First-principles data

* cubic perovskite SrSiO3: DFT-r2SCAN electrons' distance to the next band at their edge 2.66 eV, holes' least distance to the next band, among the states near their edge 0.00 eV, hole mass in the lightest direction 1.58 mₑ, hole mass in the heaviest direction 1.58 mₑ, distance from the holes' edge to the other spin's 0.00 eV, holes' distance to the next band at their edge 0.00 eV